Calculated properties

According to HISS, Zn6SnSSe6 (space group R3m) has an electron band mass of 0.19 mₑ.
At the BEEF-vdW level, TiSnTaSe6 (space group P3m1) shows a density of states within about 0.2 eV of the Fermi energy of 0.382 states/eV per atom.